Simulation summary

* Pb6S3SeTe2 (C2/m): PET-MAD-S 1.6 (machine-learned potential) bulk elastic modulus 48 GPa
* B1 RbCl: r2SCAN+rVV10 bulk elastic modulus 19 GPa; vs experiment: bulk modulus 15.58 GPa (rock salt, 298 K, isothermal, from single-crystal elastic constants, ultrasonic pulse)
* TiSi2 (Fm-3m): PW91 mean density of states in a window of roughly ±0.2 eV centred on E_F 1.093 states/eV per atom, mean Fermi speed 3.541 10⁵ m/s
* GeSi2O6 (C2), +2.4% uniaxial strain along [100], other dimensions held: PBEsol computed E_gap 4.6 eV